Calculated properties

formula, case, functional, remark, result
Cl-passivated Si(100)-2×1 with each dimer atom bonded to one Cl, "reaction PCl3 → PCl2* + Cl* (opening one of the surface's Si-Si bonds), surface cell area 1.18 nm²", HSE06-D3(BJ)//r2SCAN+rVV10, not checked against measurements, reaction energy from the separated reactants to the adsorbed products 0.96 eV
reaction SiCl2CH3* → SiClCH3* + Cl* on Si-terminated ZrSi2(021) (axes c < a < b), -, optB88-vdW//rev-vdW-DF2, not checked against measurements, "reaction energy E_rxn, non-interacting separate adsorbates -0.47 eV"
the reaction CH3NCH* → CH3N* + CH* on Al/Ni-terminated NiAl(110), -, r2SCAN+rVV10//rev-vdW-DF2, not checked against measurements, "reaction energy E_rxn, non-interacting separate adsorbates -0.17 eV"
clean (100) facet of MgO, "etch step *Mg + *OH + HCl(g) → *Mg-Cl + H2O(g) (HCl turning OH into H2O; once the site has reacted with 1 HCl), cell area 1.41 nm²", RPBE//r2SCAN+rVV10, not checked against measurements; other bonds change too, "rxn energy (sep. reactants → sep. products, best site found) 0.41 eV"
the reaction N(CH3)2* → CH3NCH2* + H* on N/Ti-terminated TiN(100), -, optB88-vdW//rev-vdW-DF2, not checked against measurements, "reaction energy E_rxn, non-interacting separate adsorbates 1.01 eV"
bare W(110) slab, "reaction HfCp2Me2 → Hf(C5H5)2Me* + Me* (HfCp2Me2 = bis(cyclopentadienyl)dimethylhafnium) at a full inhibitor layer of 3-hexyne (bound by hexyne → C6H9* + ½ H2; 3.4 per nm²), surface cell area 1.48 nm²", optB88-vdW//r2SCAN+rVV10, "not checked against measurements; a product has no bond to the surface, and might desorb", reaction energy from the separated reactants to the adsorbed products 0.99 eV
the reaction CO* → C* + O* on Ru/Si-terminated CsCl-type RuSi(110), -, RPBE//rev-vdW-DF2, not checked against measurements, "reaction energy E_rxn, non-interacting separate adsorbates 1.68 eV"
surface reaction MoI(ads) → Mo(ads) + I(ads) on Mo(321), -, rev-vdW-DF2, this method puts whole depositions too far uphill, "reaction energy E_rxn, non-interacting separate adsorbates 0.09 eV"
amorphous SiO₂ with 4.1 OH/nm², "reaction O-H* + Hf(MeCp)2Me(OMe) → O-Hf(MeCp)2(OMe)* + CH4 (Hf(MeCp)2Me(OMe) = methoxo(methyl)bis(methylcyclopentadienyl)hafnium), surface cell area 1.45 nm²", HSE06-D3(BJ)//r2SCAN+rVV10, not checked against measurements; one patch of a glass that a learned potential made; the reference surface relaxed to a lower form; the slab has a lower form, reaction energy from the separated reactants to the separated products -2.94 eV
bare Co(0001), "reaction [C6H5N]H* + MoO2Cl2 → [C6H5N]MoOCl2(OH)* at a full inhibitor layer of aniline (bound by aniline → C6H6N* + ½ H2; 2.0 per nm²), less one molecule per cell,, 1.47 nm² cell", optB88-vdW//r2SCAN+rVV10, not checked against measurements; other bonds change too, reaction energy from the separated reactants to the adsorbed products -2.95 eV
uncovered Ir(111) surface, "reaction MoF6 → MoF5* + F* (dissociative adsorption), 1.02 nm² supercell", RPBE//r2SCAN+rVV10, not checked against measurements; other bonds change too, energy change on going from the separated reactants to the product 1.11 eV
amorphous MoO3 with 4.1 OH per nm² (a model of molybdenum's native oxide), "reaction C3H9OSi* + H2O → C3H10OSi + OH* at a full inhibitor layer of (dimethylamino)trimethylsilane (bound by SiMe3(NMe2) + H* → SiC3H9* + C2H7N; 2.7 per nm²), 1.46 nm² cell", ωB97M-V//r2SCAN+rVV10, r2SCAN+rVV10 missed its lab check on layers' densities and losses; one patch of a glass that a learned potential made, reaction energy from the separated reactants to the adsorbed products -0.01 eV; reaction energy from the separated reactants to the separated products 0.79 eV; desorption energy of the gaseous by-product 0.80 eV
surface reaction SiH₂Cl₂_ads → SiH₂Cl_ads + Cl_ads on single-crystal Cu(111), -, optB88-vdW//rev-vdW-DF2, not checked against measurements, "reaction energy E_rxn, non-interacting separate adsorbates -0.48 eV"
reaction Rh(Me-amd)* → Rh* + Me-amd* on Al/Rh-terminated RhAl(110), "Me-amd: N,N'-dimethylacetamidinate", r2SCAN+rVV10//rev-vdW-DF2, this method puts whole depositions too far uphill, "reaction energy E_rxn, non-interacting separate adsorbates -0.06 eV"
the reaction SiO* → O* + Si* on Ni-terminated δ-Ni2Si(100) (axes b < a < c), -, r2SCAN+rVV10//rev-vdW-DF2, not checked against measurements; the surface itself rearranges, "reaction energy E_rxn, non-interacting separate adsorbates 0.26 eV"
otherwise H-passivated 4H-SiC(000-1) surface with bilayer-high steps, "reaction N2(g) → N2* (addition to dangling bonds; one N atom bonds to each site) at an atom of a step's edge and the lower terrace's nearest (bare Si and bare C), 2.62 nm² supercell", HSE06-D3(BJ)//r2SCAN+rVV10, not checked against measurements, energy change on going from the separated reactants to the product -0.79 eV
reaction RuO(hfac)* → Ru(hfac)* + O* on Ru(0001), hfac: hexafluoroacetylacetonate, RPBE//rev-vdW-DF2, this method puts whole depositions too far uphill, "reaction energy E_rxn, non-interacting separate adsorbates -0.23 eV"
unpassivated GaN(10-10) surface, "reaction Hf(NMe2)4 → Hf(NMe2)3* + NMe2* (dissociative adsorption), 0.99 nm² supercell", ωB97M-V//r2SCAN+rVV10, not checked against measurements; other bonds change too, energy change on going from the separated reactants to the product -4.65 eV
the reaction Al(CH3CH(CH2)CH3)2(Cp)* → Al(CH3CH(CH2)CH3)(Cp)* + CH3CH(CH2)CH3* on Al-terminated RuAl(100), -, r2SCAN+rVV10//rev-vdW-DF2, this method puts whole depositions too far uphill, "reaction energy E_rxn, non-interacting separate adsorbates 0.03 eV"
"Pt(111), with a quarter layer of O in fcc hollows (2×2)", "reaction RuCp2 → C10H9Ru* + H* (dissociative adsorption), 1.07 nm² supercell", rev-vdW-DF2//r2SCAN+rVV10, not checked against measurements; its electronic state is in doubt, "energy change on going from the separated reactants to the product -0.88 eV; reaction energy for the lowest-energy site found, from separated reactants to product -1.31 eV"
splitting of adsorbed RhF into rhodium and fluorine adatoms on the (111) face of rhodium already covered with 4.0 iodine atoms per square nanometer, supercell area of 1.01 nm², optB88-vdW//rev-vdW-DF2, this method puts whole depositions too far uphill, "reaction energy E_rxn, non-interacting separate adsorbates 0.15 eV"
CH₂OH* dissociation to HCHO* + H* on the CoAl(110) surface exposing both Al and Co, -, optB88-vdW//rev-vdW-DF2, not checked against measurements, "reaction energy E_rxn, non-interacting separate adsorbates -0.92 eV"
scission of SiH₃Cl* into SiH₃* and Cl* on Si-terminated MnP-type RhSi(011) (cell axes ordered b < a < c), -, rev-vdW-DF2, not checked against measurements, "reaction energy E_rxn, non-interacting separate adsorbates -1.13 eV"
the reaction SiI2CH2CHCH2* → CH2CHCH2* + SiI2* on Si-terminated PtSi(011) (axes b < a < c), -, rev-vdW-DF2, not checked against measurements, "reaction energy E_rxn, non-interacting separate adsorbates 0.37 eV"
amorphous Si₃N₄ with surface densities of 4.3 NH₂ and 4.3 NH per nm², "reaction N-H* + AlCl3 → N-AlCl2* + HCl, surface cell area 1.16 nm²", optB88-vdW//r2SCAN+rVV10, not checked against measurements; its edge-sharing tetrahedra may be unusually reactive; one patch of a glass that a learned potential made; the slab has a lower form, reaction energy from the separated reactants to the separated products -0.98 eV
clean AlN(10-10) slab, "etch step (*Cl)2(*N)AlCl → the surface without it + AlCl3(g) (AlCl3 leaving; once the site has reacted with 3 Cl2), 0.93 nm² supercell", rev-vdW-DF2//r2SCAN+rVV10, not checked against measurements, ΔEr for forming the separated products 2.43 eV
H loss from MoH₂* to give MoH* and H* on the Si-terminated (10-11) facet of hexagonal-phase MoSi₂, -, RPBE//rev-vdW-DF2, this method puts whole depositions too far uphill; the surface itself rearranges; an adsorbed atom has sunk below the surface, "reaction energy E_rxn, non-interacting separate adsorbates -0.14 eV"
reaction SiHOC(CH3)(CHC(CH3)(O))* → SiOC(CH3)(CHC(CH3)(O))* + H* on Ni/Si-terminated NiSi(010) (axes b < a < c), -, rev-vdW-DF2, not checked against measurements, "reaction energy E_rxn, non-interacting separate adsorbates -0.24 eV"
elementary step MoO₂(NH₂)Cl₂* → MoO₂Cl₂* + NH₂* on the Mo/N termination of β-Mo₂N(001), -, r2SCAN+rVV10//rev-vdW-DF2, this method puts whole depositions too far uphill, "reaction energy E_rxn, non-interacting separate adsorbates -0.71 eV"
SiHI_ads → SiH_ads + I_ads on silicon-terminated TaSi₂(10-12), -, rev-vdW-DF2, not checked against measurements; the surface itself rearranges, "reaction energy E_rxn, non-interacting separate adsorbates -0.61 eV"
amorphous HfO₂ with 6.7 OH/nm², "reaction Ru(tmm)(CO)3 → Ru(tmm)(CO)2* + CO (Ru(tmm)(CO)3 = tricarbonyl(trimethylenemethane)ruthenium) at a full inhibitor layer of (dimethylamino)trimethylsilane (bound by SiMe3(NMe2) + H* → SiC3H9* + C2H7N; 2.5 per nm²), surface cell area 1.19 nm²", r2SCAN+rVV10, not checked against measurements; one patch of a glass that a learned potential made; the separated products may be too high, reaction energy from the separated reactants to the separated products 1.72 eV
scission of surface-bound CH₂C(O)CHCO into surface-bound CH₂C(CH)O and CO on Ni(111), -, r2SCAN+rVV10//rev-vdW-DF2, not checked against measurements, "reaction energy E_rxn, non-interacting separate adsorbates -0.12 eV"